DFT results

crystal & symmetry & method & result \\
\hline
Zr7Te & Fm-3m & r²SCAN & absorptive part of the interband relative permittivity at 3 eV 18; absorptive part of the interband relative permittivity at 5 eV 8.1 \\
PtPd2Sc3 & P-3m1 & r²SCAN & absorptive part of the interband relative permittivity at 0.5 eV 46; absorptive part of the interband relative permittivity at 0.75 eV 19; absorptive part of the interband relative permittivity at 1 eV 11; absorptive part of the interband relative permittivity at 1.25 eV 10; absorptive part of the interband relative permittivity at 1.5 eV 8.2; absorptive part of the interband relative permittivity at 2 eV 5.4 \\
Ga4Ag2Sr3 & C2/m & r²SCAN & absorptive part of the interband relative permittivity at 3 eV 4.6; absorptive part of the interband relative permittivity at 5 eV 4.5 \\
Ir2ZrIn & I4/mmm & r²SCAN & absorptive part of the interband relative permittivity at 3 eV 19; absorptive part of the interband relative permittivity at 5 eV 14 \\